Computed values

r²SCAN gives intermetallic BaPdZn (P2_13) a R at λ = 450 nm of 48 %, a R at λ = 550 nm of 49 %, a R at λ = 633 nm of 55 % and a R at λ = 650 nm of 56 %.
r²SCAN predicts that intermetallic NbGa2Al (I-4m2) has a R at λ = 450 nm of 55 %, a R at λ = 550 nm of 51 %, a R at λ = 633 nm of 53 % and a R at λ = 650 nm of 54 %.
r²SCAN predicts that intermetallic Zr7Bi2 (P-62m) has a R at λ = 450 nm of 48 %, a R at λ = 550 nm of 53 %, a R at λ = 633 nm of 58 % and a R at λ = 650 nm of 58 %.
r²SCAN+rVV10 predicts that BiSn4Te7 (bismuth tin telluride) (P-3m1) has a R at λ = 450 nm of 59 %, a R at λ = 550 nm of 55 %, a R at λ = 633 nm of 57 % and a R at λ = 650 nm of 57 %.
r²SCAN gives intermetallic MgHf2Ga9 (P4/mmm) a R at λ = 450 nm of 70 %, a R at λ = 550 nm of 68 %, a R at λ = 633 nm of 69 % and a R at λ = 650 nm of 69 %.
r²SCAN predicts that Ta3Mn4Al (P4/mmm) has a R at λ = 450 nm of 53 %, a R at λ = 550 nm of 55 %, a R at λ = 633 nm of 56 % and a R at λ = 650 nm of 56 %.
r²SCAN gives intermetallic In5Ga2Sn4 (P2/m) a R at λ = 450 nm of 89 %, a R at λ = 550 nm of 89 %, a R at λ = 633 nm of 88 % and a R at λ = 650 nm of 88 %.
r²SCAN gives intermetallic Cr2NiRh (P4/mmm) a R at λ = 450 nm of 64 %, a R at λ = 550 nm of 62 %, a R at λ = 633 nm of 52 % and a R at λ = 650 nm of 51 %.
r²SCAN+rVV10 gives pyrite-type copper disulphide a R at λ = 450 nm of 27 %, a R at λ = 550 nm of 12 %, a R at λ = 633 nm of 8 % and a R at λ = 650 nm of 16 %.
r²SCAN gives intermetallic NiRhIr2 (C2/m) a R at λ = 450 nm of 72 %, a R at λ = 550 nm of 76 %, a R at λ = 633 nm of 78 % and a R at λ = 650 nm of 78 %.
r²SCAN gives Ru2MnSi (ruthenium manganese silicide) (P4/mmm) a R at λ = 450 nm of 48 %, a R at λ = 550 nm of 51 %, a R at λ = 633 nm of 52 % and a R at λ = 650 nm of 53 %.
r²SCAN predicts that intermetallic La2Rh3Al5 (Ibam) has a R at λ = 450 nm of 46 %, a R at λ = 550 nm of 46 %, a R at λ = 633 nm of 51 % and a R at λ = 650 nm of 52 %.
r²SCAN gives intermetallic PdGa4Al (I4/mcm) a R at λ = 450 nm of 74 %, a R at λ = 550 nm of 71 %, a R at λ = 633 nm of 70 % and a R at λ = 650 nm of 69 %.
r²SCAN predicts that ScPtGaGe (scandium platinum gallium germanide) (C2/m) has a R at λ = 450 nm of 52 %, a R at λ = 550 nm of 53 %, a R at λ = 633 nm of 53 % and a R at λ = 650 nm of 53 %.
r²SCAN predicts that CaLaCuSi3 (calcium lanthanum copper silicide) (Fmmm) has a R at λ = 450 nm of 41 %, a R at λ = 550 nm of 45 %, a R at λ = 633 nm of 44 % and a R at λ = 650 nm of 44 %.
r²SCAN predicts that Heusler Co2NbAl (Fm-3m) has a R at λ = 450 nm of 64 %, a R at λ = 550 nm of 58 %, a R at λ = 633 nm of 50 % and a R at λ = 650 nm of 49 %.
r²SCAN+U predicts that Sr2FeHfO6 (strontium iron hafnium oxide) (P4/mmm) has a R at λ = 450 nm of 21 %, a R at λ = 550 nm of 15 %, a R at λ = 633 nm of 14 % and a R at λ = 650 nm of 15 %.
r²SCAN gives intermetallic La2PdAu3Zn4 (P-4m2) a R at λ = 450 nm of 57 %, a R at λ = 550 nm of 58 %, a R at λ = 633 nm of 63 % and a R at λ = 650 nm of 65 %.
r²SCAN predicts that Ca3PtIn3Sn2 (P-62m) has a R at λ = 450 nm of 50 %, a R at λ = 550 nm of 61 %, a R at λ = 633 nm of 60 % and a R at λ = 650 nm of 59 %.
r²SCAN predicts that intermetallic NbFeCoAl (F-43m) has a R at λ = 450 nm of 55 %, a R at λ = 550 nm of 53 %, a R at λ = 633 nm of 51 % and a R at λ = 650 nm of 51 %.
r²SCAN gives intermetallic Ca5Mg2Zn (Pbam) a R at λ = 450 nm of 62 %, a R at λ = 550 nm of 70 %, a R at λ = 633 nm of 74 % and a R at λ = 650 nm of 74 %.
r²SCAN predicts that Y2Mg2Zn15 (R-3m) has a R at λ = 450 nm of 69 %, a R at λ = 550 nm of 65 %, a R at λ = 633 nm of 62 % and a R at λ = 650 nm of 62 %.
r²SCAN gives Pd3Ga (I4/mcm) a R at λ = 450 nm of 57 %, a R at λ = 550 nm of 62 %, a R at λ = 633 nm of 60 % and a R at λ = 650 nm of 59 %.
r²SCAN gives intermetallic Au3Ga (Cmcm) a R at λ = 450 nm of 71 %, a R at λ = 550 nm of 73 %, a R at λ = 633 nm of 74 % and a R at λ = 650 nm of 74 %.